r2SCAN meta-GGA predicts that Ir2Mg2Ge3 (No. 12) has a field gradient Vzz (Ir) of -5.62 ×10²¹ V/m² and a field gradient's asymmetry (Ir) of 0.02. r2SCAN+rVV10 predicts that ThAu2K2Te4 (No. 12) has a field gradient Vzz (Au) of 30.9 ×10²¹ V/m² and a field gradient's asymmetry (Au) of 0.17.